DFT results

Compound; Case; Theory; Remark; Change in surface dipole moment per simulation cell upon adsorption (positive when its positive end faces outward) [e Å]; Zero-point energy correction to the adsorption energy [eV]; Entropy change upon adsorption within the harmonic approximation, T = 250 °C, p = 1 bar [J/(mol K)]
a-SiO2 (4.1 OH/nm²); tris(cyclopentadienyl)lanthanum adsorbed, in-plane cell area 1.45 nm²; r²SCAN+rVV10; "one patch of a glass that a learned potential made; the slab has a lower form"; -0.36; 0.03; -193